Compound  Space group  Method  Result
trigonal Ni3CrSb4  P-3m1  r2SCAN meta-GGA  imaginary part of the interband dielectric function at 0.5 eV 72; imaginary part of the interband dielectric function at 0.75 eV 42; imaginary part of the interband dielectric function at 1 eV 30; imaginary part of the interband dielectric function at 1.25 eV 25; imaginary part of the interband dielectric function at 1.5 eV 21; imaginary part of the interband dielectric function at 2 eV 17
tetragonal Sc2Ce2Si2C  I4/mmm  r2SCAN meta-GGA  imaginary part of the interband dielectric function at 3 eV 11; imaginary part of the interband dielectric function at 5 eV 7.3
Sr3Ca12Mg  P4/mmm  r2SCAN meta-GGA  imaginary part of the interband dielectric function at 0.5 eV 45; imaginary part of the interband dielectric function at 0.75 eV 20; imaginary part of the interband dielectric function at 1 eV 17; imaginary part of the interband dielectric function at 1.25 eV 15; imaginary part of the interband dielectric function at 1.5 eV 9.2; imaginary part of the interband dielectric function at 2 eV 3.7
monoclinic Pt5Ge  C2/m  r2SCAN meta-GGA  imaginary part of the interband dielectric function at 3 eV 12; imaginary part of the interband dielectric function at 5 eV 7.9